First-principles data

- BaLaScZrO6 (space group R3): HSE06 theoretical band gap 5.6 eV
- Ti2Lu2La3KO12 (space group Pn-3, cubic): PBE0 theoretical band gap 5.5 eV